First-principles data

When In_2 on clean AlN(101̄0) (lowest form found, unreacted with the surface) is calculated with HSE06+D3(BJ)//r2SCAN+rVV10 (remark: the same calculation in r2SCAN+rVV10 missed its lab check; the program warned about an electronic state), the average adatom–adatom binding energy per atom of the cluster, isolated-adatom reference (positive = attractive) is 0.10 eV and the E_detach (one atom to an isolated adatom) is 0.20 eV.
We ran PBEsol on a 6-atom W cluster on bare TiN(111), ending in Ti (lowest form found, unreacted with the surface) (remark: the same calculation in r2SCAN+rVV10 missed its lab check; includes a change of the slab's own moment; a larger cell may hold a lower, longer shape; the program warned about an electronic state; the slab's magnetism may be an artefact) and found that its average adatom–adatom binding energy per atom of the cluster, isolated-adatom reference (positive = attractive) is 1.41 eV and its E_detach (one atom to an isolated adatom) is 1.87 eV.